Simulation summary

At the PBEsol on HSE06 geometries level, O on N's site next to a vacancy of N in beta-Si3N4 (P63/m) (charge -1, spin 1/2, on the N site with 3 Si at a mean 1.73 Å and the N site with 3 Si at a mean 1.74 Å, about Cs symmetry, nucleus: N with 3 Si at 1.72 to 1.78 Å, 3.28 Å from the atom with the most spin, mean of 2 alike) shows a ¹⁴N isotropic hyperfine coupling constant of 7.75 MHz, a ¹⁴N dipolar HFCC A_dip (A∥ = A_iso + 2A_dip) of 1.10 MHz, a ¹⁴N nuclear quadrupole coupling constant of -2.30 MHz and an integrated spin magnetization in the atom's Voronoi volume of 0.030 electrons.